Computed values

Pb(IO₃)₂ (Pbcn) was studied in r2SCAN+rVV10 (remark: without LO-TO splitting), where its maximum zone-center phonon frequency (no LO-TO splitting) equals 785 cm-1. MnGaGe (P4/nmm) was studied in r²SCAN, where its mean vibrational wavenumber of the Mn sublattice equals 177 cm-1, its mean vibrational wavenumber of the Ga sublattice equals 134 cm-1 and its mean vibrational wavenumber of the Ge sublattice equals 152 cm-1. Within r2SCAN+U, MnH₂P₂O₇ (C2/c) (at 600 K) is found to have a phonon thermal conductivity along the a axis of 1.8 W m⁻¹ K⁻¹, a κ_L,b of 1.9 W m⁻¹ K⁻¹ and a κ_L along c of 1.5 W m⁻¹ K⁻¹. Within r2SCAN + spin-orbit coupling, hole carriers in Sr₂ZnPN (P2₁/m) is found to have a 900 K Seebeck coefficient when doped to 1e+18 carriers per cubic centimeter of 604 μV/K, a 900 K Seebeck coefficient when doped to 1e+19 carriers per cubic centimeter of 415 μV/K, a 900 K Seebeck coefficient when doped to 1e+20 carriers per cubic centimeter of 222 μV/K and a 900 K Seebeck coefficient when doped to 1e+21 carriers per cubic centimeter of 50 μV/K.